* amorphous InGaZnO₄ cooled from the melt at 270 K/ps, O atom (neighbours Ga at 1.86 Å (which has 4 O), Zn at 2.05 Å (5 O), Ga at 2.06 Å (3 O), In at 2.36 Å (5 O); 2.63 Å from the defect) at an O vacancy (charge 0; the missing O was bonded to 2 In, 1 Ga and 1 Zn; nearest metals Ga at 1.5 Å, Zn at 2.2 Å, In at 2.3 Å, In at 2.8 Å and Ga at 3.3 Å): LAK ΔSCF on r2SCAN geometries (remark: not checked against measurements; a learned potential made the glass) ΔBE(O 1s) relative to the O mean in the defect-free film -0.03 eV